First-principles data

Formula	Symmetry	Case	Functional	Remark	Result
substitutional Mn on Ti sites at the (113) twin boundary of C54-TiSi2	-	one impurity atom per 0.72 nm², a being the shortest cell edge and c the longest	RPBE	not checked against measurements; the fracture surfaces are metastable	free-surface minus interface segregation energy per solute atom (Rice-Wang, negative = embrittling), with the most stable site on either fracture surface 0.16 eV
elementary step SiF3I* → SiF2I* + F* at the Co/Si-terminated (110) surface of CoSi2	-	-	r²SCAN+rVV10//rev-vdW-DF2	the same calculation in rev-vdW-DF2 missed its lab check; the path may rise further; only an estimate, as no saddle converged	activation energy from the adsorbed reactant 0.27 eV; ETS relative to the gas-phase reactant -0.30 eV
Si(111) slab bearing a single chemisorbed OH on every top-layer atom	-	band of the antisymmetric Si-O stretch of O bonded to two Si (one mode per cell) at the reacting site after the step O-H* + SiMe3(NMe2) → O-SiMe3* + HNMe2, cell area 1.2 nm²	rev-vdW-DF2	an idealized termination; the product may have lower forms	average interatomic distance in the bonds that stretch 1.654 Å
a-Al2SiO5	-	reaction Al-O + NH3 → Al-NH2 + H-O of one molecule with one Al-O bond, a single typical 1.8 Å bond between the attacked Al (bound to 4 O) and the leaving O (bound to 3 Al, angles to the bond 123° and 127°)	r²SCAN+rVV10	barely checked against measurements; a learned potential made the glass; other bonds change too; probably about 0.2 eV too low, to judge by coupled cluster on molecules; the search is unsure in glasses with a metal; the attacked bond doesn't fully break	saddle-point energy (isolated molecule + pristine glass taken as zero) 2.88 eV
bare In0.5Ga0.5As(110) slab	-	etch step NF3(g) → F (on 1 In) + NF2 (on 1 As) (NF3 breaking its N-F bond), 1.46 nm² surface cell	r²SCAN+rVV10	the alloy is an ordered stand-in	ΔZPE‡ (relative to the adsorbed state) -0.03 eV; ZPE(TS) − ZPE(separated reactants) -0.02 eV; zero-point energy term in the adsorption energy of the pre-reaction complex 0.01 eV; zero-point energy difference, product minus isolated reactants -0.02 eV
reaction of [Fe(NO3)(H2O)5]⁺ with NO3⁻ in water yielding dissolved [Fe(NO3)2(H2O)3] plus 2 H2O	-	ligand, in any protonation state: nitrate	LC-ωPBE-D3(BJ)/SMD//B3LYP-D4 with no outer waters	the same calculation in ωB97M-V/SMD missed its lab check; the method's mean absolute error on like measurements is 10.4 log units	binding constant expressed as log10 K at 25 °C 2.7
amorphous In-Zn oxide (In:Zn = 1:5)	-	Zn atom (bonded to 3 O; to 4 O without the defect; 3.09 Å from the defect) at interstitial H (charge -1; as H on metal; nearest metals Zn at 1.6 Å, Zn at 1.9 Å, Zn at 2.1 Å, Zn at 3.0 Å and Zn at 3.1 Å)	HSE06 on r²SCAN geometries	such values missed their lab check; a learned potential made the glass; usually not the lowest form at this charge	C_Q(⁶⁷Zn) 55.1 MHz
InGaZnO4 (R3m) with Sb on 25% of the Zn sites (3.1×10²¹ cm⁻³)	-	crystal with Ga and Zn in separate layers, periodic array of neutral dopants, at the undoped r2SCAN lattice, site symmetry 1, no spin-orbit coupling	r2SCAN	not checked against measurements; the host is distorted throughout the cell; another form is close in energy, and other methods may prefer it; the valence band edge is ill-defined	calculated mean energy of the in-gap impurity band above the valence band maximum 0.84 eV; calculated in-gap impurity band minimum (energy above the VBM) 0.26 eV; calculated upper limit of the impurity-induced band of gap states above the valence band maximum (VBM) 1.04 eV; in-gap impurity band filling 100 %; Sb contribution to the impurity band in the band gap 27 %; contribution of the atoms neighboring Sb to the in-gap impurity band 54 %
bixbyite In2O3	Ia-3	Te on O's site, net spin 1 μB at charge +1 and 0 μB at charge 0	HISS	one charge is never the lowest (negative U); such values missed their lab check	E_opt (vertical), electron photoionization to the conduction band from charge 0 2.27 eV
m-ZrO2(001) with 7.5 bridging OH nm⁻², after Cl substitution of 1.9 OH nm⁻²	-	1.07 nm² surface cell	r²SCAN+rVV10	-	number of back bonds broken in the simulation cell 0
hexagonal germanium dioxide	-	Be replacing Ge (BeGe)	DD-RSH-CAM	not converged with the cell's size; the host's gap may be too wide	(3+/2+) triple donor level above the valence band 2.41 eV; (3+/2+) triple donor level below the conduction band 5.97 eV; (2+/0) transition level above the valence band 3.76 eV; (2+/0) transition level below the conduction band 4.62 eV
second transition state in the aqueous oxidation of the Si-Si bond of Si(OH)3-Si(SiH3)3 (a cluster model of silicon) by peracetic acid	-	3 further explicit waters, etchant at 1 mol/L, multistep oxidation; at this point: H transfer	ωB97M-V/SMD//B3LYP-D4	-	Si(central)–Si(leaving) Wiberg index 0.81; intrinsic atomic orbital (IAO) charge on the Si center 1.54 e; IAO atomic charge on the departing Si atom -0.26 e
a-CaMgSi2O6	-	reaction Si-O + NH3 → Si-NH2 + H-O of one molecule with one Si-O bond, after reaction, 1.68 Å bond chosen as representative, attacked SiO_4 site, leaving O bound to 2 Si and 1 Mg at 96° and 126° to the reacting bond	r²SCAN+rVV10	a learned potential made the glass; other bonds change too	Si–O distance (attacked atom to leaving atom) 2.79 Å; distance between the attacked Si and the N of the molecule 1.75 Å; distance d(N–H) between the molecule's N and the H being transferred 2.90 Å; distance between the leaving O and the transferred H 1.00 Å
hydroxylated monoclinic HfO2(-111), with 2.3 terminal OH and 2.3 bridging OH per nm²	-	Cl atom (bonded to Hf of the surface) of intact adsorbed SiH3Cl, coverage 0.76 per nm²	PBEsol ΔSCF on r²SCAN+rVV10 geometries	its lab check passed, but had no case like this; partly dissociated, with a bond stretched by over 18%; at best metastable, as a reacted form is lower	Cl 2p3/2 binding energy (referenced to the vacuum level of the adsorbate-free surface, calibrated to one measured line) 203.43 eV
tetragonal SrTiO3(001) with a TiO2 top layer, initially bare, after 9.9 HF per nm² are adsorbed	-	removal of one surface atom as SrF2(g), 1.21 nm² surface cell	rev-vdW-DF2//r²SCAN+rVV10	not checked against measurements; a rebuilt layer, which a real surface needn't reach; an upper bound	ΔE_rem (minimum over sites found, any ligands supplied by the surface) 5.12 eV
beta-gallium oxide	-	S-vacancy pair (SO–VGa), on the 4-fold O-coordinated Ga site (mean Ga–O 1.84 Å) and the 4-fold Ga-coordinated O site (mean O–Ga 2.01 Å), magnetic moment 1 μB in the +2 charge state and 0 μB in the +1 state, metastable configuration for charges +2 and +1	HISS	it has rearranged away from the named sites; one charge is never the lowest (negative U); the same atoms are lower as another defect; the host also self-traps holes; such values missed their lab check	Eem^vert (h⁺ capture, initial q = +1) 0.94 eV; vertical excitation energy from the VBM to the defect level, initial charge state +2 3.77 eV
cubic scandium oxide	No. 206	Ce replacing Sc (CeSc), Wyckoff 8a site with 6 O neighbours, mean distance 2.12 Å, chemical potentials set to the elemental phases	r²SCAN with HSE06 band edges	not checked against measurements	E_form (EF at midgap) 0.81 eV; favoured charge state with the Fermi energy at the middle of the band gap 1 e
amorphous In-Ga-Zn-O (In:Ga:Zn = 1:1:2)	-	Zn atom (bonded to 4 O; 3.76 Å from the defect) at interstitial H (charge -1; as H on metal; nearest metals Zn at 1.6 Å, In at 1.9 Å, Ga at 2.5 Å, Ga at 3.0 Å and Ga at 3.4 Å)	r2SCAN	not checked against measurements; a learned potential made the glass; usually not the lowest form at this charge; includes a lasting rearrangement of the glass; without the cell's charged background, about 0.2 eV higher per unit of positive charge; with the core hole its sign may differ	initial-state ΔBE(Zn 1s) vs. the Zn mean in the defect-free film -0.22 eV; Zn 1s binding energy shift without final-state effects, relative to the same atom in the absence of the defect -0.18 eV
amorphous oxide of In and Zn in the atomic ratio 2:1	-	O atom (bonded to 1 In and 2 Zn; 2.88 Å from the defect) at an O vacancy holding two H (charge 0; as two H on metals; the missing O was bonded to 4 In; nearest metals In at 2.1 Å, In at 2.3 Å, In at 2.4 Å, In at 2.8 Å and Zn at 3.7 Å)	r2SCAN	such values missed their lab check; a learned potential made the glass	¹⁷O QCC (C_Q) 4.53 MHz; quadrupolar asymmetry parameter ηQ 0.27
insertion channel of the gas-phase SiCl2 + Sn(CH3)4 reaction leading to Sn(SiCl2CH3)(CH3)3	-	-	ωB97X-D3(BJ)	-	Hirshfeld charge on Sn in the product 0.40 e; Hirshfeld charge on Si in the product 0.24 e
clean surface of Al2O3 in the amorphous phase	-	surface O atom (bonded to 2 Al, and to Al of the adsorbate; 0.3 Å below the adsorbate-free surface's top heavy atom) beside intact adsorbed AlCl3, 0.90 nm⁻² coverage	PBEsol ΔSCF on r²SCAN+rVV10 geometries	its lab check passed, but had no case like this; one small patch, and a learned potential made the glass; partly dissociated, with a bond stretched by over 18%; a bond of the surface opens	O 1s binding energy (referenced to the vacuum level of the adsorbate-free surface, calibrated to one measured line) 537.45 eV; O 1s CLS relative to the substrate component 0.56 eV
an O vacancy near the interface of orthorhombic HfO2(100) on amorphous Al2O3	-	1.3 Å into the amorphous Al2O3 from interface 1, at a site bonded to 3 Al	TASK	one site in one model; a metastable level in HSE06; includes a wider rearrangement of the stack; not converged with the cell's size; a lower structure may be missing; the same calculation in HSE06 missed its lab check	(+2/+1) charge transition level above the VBM of orthorhombic HfO2 4.06 eV
tantalum nitride	No. 225	free-standing 0.74 nm diameter [100] nanowire, 18 atoms per unit cell, composition Ta9N9	r2SCAN	this method missed its lab check on elements' work functions	electron work function 3.49 eV
OSG (SiCOH) with one methyl group per Si atom (modeled as Si22C22O33H66)	-	reaction Si-CH3 + H2S → Si-SH + CH4 of one molecule with one Si-CH3 bond, at one 1.84 Å bond picked as typical, with the attacked Si bonded to O at 1.63, O at 1.63, O at 1.63 and C at 1.84 Å, and the leaving C to 3 H and 1 Si at angles of 111°, 111° and 111° to the bond, at the transition state	r²SCAN+rVV10	the glass is a bond-switching model	imaginary frequency ν‡ with the rest of the glass network frozen 395 cm^-1; Si–C distance (attacked atom to leaving atom) 2.18 Å; distance between the attacked Si and the S of the molecule 2.61 Å; distance d(S–H) between the molecule's S and the H being transferred 1.91 Å; distance between the leaving C and the transferred H 1.23 Å
the gas-phase protolysis WH2Cp2 + PH3 → WH2(PH2)Cp + CpH	-	-	ωB97X-D3(BJ)	-	TS entropy at 298 K and 1 bar relative to separated reactants (singlet pathway, step 1 of 2) -145.4 J/(mol K); zero-point vibrational energy (ZPVE) of the transition state relative to the separated reactants for singlet step 1 of 2 1.9 kJ/mol
rhombohedral perovskite lanthanum aluminate	-	Si replacing O (SiO), at the chemical-potential limit giving the lowest formation energy, Δμ(Si) = -0.15 eV, Δμ(O) = -5.33 eV (elemental references)	r²SCAN with HSE06 band edges	not checked against measurements	ΔEf(q = +3) with the Fermi energy at the VBM -2.93 eV; ΔEf(q = +2) with the Fermi energy at the VBM 0.36 eV; ΔEf(q = +1) with the Fermi energy at the VBM 4.00 eV; ΔEf(q = 0) with the Fermi energy at the VBM 7.57 eV; ΔEf(q = -1) with the Fermi energy at the VBM 11.62 eV
one V atom on free-standing monolayer 1H-MoSe2 with O in place of one Se of the upper face	-	where it lands from above	r²SCAN+rVV10	this method missed its lab check	height above the mid-plane of the sheet 2.70 Å
Al,Nb co-doped antipolar orthorhombic Pbca HfO2 with 6.25% Al and 6.25% Nb on the cation sites	-	epitaxially strained to the (001) plane of the polar phase at +2% biaxial strain, in its own lowest-energy orientation, single Hf28Al2Nb2O64 SQS	r²SCAN+rVV10	not checked against measurements	energy relative to the monoclinic film 81.3 meV per formula unit
HF2⁻-mediated Si–N bond breaking in the SiF3-N(SiH3)2 cluster model of silicon nitride in water	-	etchant at 1 mol/L, no additional explicit waters, associative path	ωB97M-V/SMD//B3LYP-D4	this method missed its lab check; with so few waters the separated reactants lie too high, so the etchant seems too reactive	ΔGRC relative to isolated reactants (T = 25 °C) 26.4 kJ/mol; relative free energy ΔG of the adduct IM1 at 25 °C (separated reactants taken as zero) -36.1 kJ/mol; Gibbs free energy ΔG at 25 °C of the second transition state, in which the Si–F bond forms and hydrogen is transferred, referenced to infinitely separated reactants 16.2 kJ/mol; Gibbs free energy of the second intermediate (adduct) relative to the separated reactants at 25 °C -84.7 kJ/mol; ΔG(TS3, Si–N cleavage) vs. separated reactants at 25 °C -72.8 kJ/mol; Gibbs energy ΔG of the post-reactive complex relative to the reactants at infinite separation (25 °C) -84.2 kJ/mol
gaseous LaCl3(py)⁻	-	doublet, anion of: trichloro(pyridine)lanthanum	ωB97X-D3(BJ)	-	net Hirshfeld charge on the La atom 0.69 e; Hirshfeld (stockholder) charge of each Cl atom -0.40 e; Hirshfeld charge on the pyridine ligand -0.48 e; La Hirshfeld spin population 0.05; spin population (Hirshfeld) of each chlorine atom 0.00; Hirshfeld-partitioned spin population on coordinated pyridine 0.94
gas-phase protonolysis Al(CH3CH(CH3)O)(CH3)2 + HBr → Al(CH3CH(CH3)O)(CH3)Br + CH4	-	-	PBE0-D3(BJ)//ωB97X-D3(BJ)	-	molar reaction enthalpy ΔrH at T = 298 K -168.1 kJ/mol
melt-quenched amorphous InGaZnO4 (quench rate 3 K/ps)	-	O atom (bonded to 1 In and 2 Ga; to 1 In, 2 Ga and 1 Zn without the defect; 2.57 Å from the defect) at an O vacancy with one H 3.4 Å away (charge -1; as H on metal; the missing O was bonded to 2 Ga and 2 Zn; the metals nearest to the vacant site are Zn at 1.3 Å, Zn at 1.6 Å, Ga at 2.3 Å, In at 2.8 Å and Ga at 3.2 Å)	HSE06 on r²SCAN geometries	such values missed their lab check; a learned potential made the glass; it may ionize in a larger cell; metals trap two of the electrons, and in HSE06 such forms are almost never as stable as charge +1; the sign means little, as η is near 1	¹⁷O QCC (C_Q) -4.11 MHz